Computed values

low-density non-crystalline InGaZnO4 (mass density 5.53 g/cm³), O atom (bonded to 1 In and 2 Ga; 2.86 Å from the defect) at an O vacancy holding one H (charge -1; as H on metal; the missing O was bonded to 3 In and 1 Ga; nearest metals Zn at 1.4 Å, In at 1.8 Å, In at 2.3 Å, Ga at 3.0 Å and Ga at 3.5 Å) | r²SCAN (remark: such values missed their lab check; a learned potential made the glass; metals trap two of the electrons, and in HSE06 such forms are almost never as stable as charge +1; includes a lasting rearrangement of the glass) | quadrupole coupling C_Q of ¹⁷O: 3.61 MHz | field-gradient asymmetry η: 0.44